α-cristobalite SiO2(101) slab with single (Q3) silanols at a coverage of 4.9 nm⁻², C atom (in a molecule with no bond to the surface; bonded to 2 H, C and P) of intact adsorbed BuPO3H2, coverage 0.61 per nm²
functional: r2SCAN+rVV10
bond length C-H: 1.09 Å
bond length C-C: 1.53 Å
bond length C-P: 1.79 Å
height above the adsorbate-free surface's top heavy atom: 3.5 Å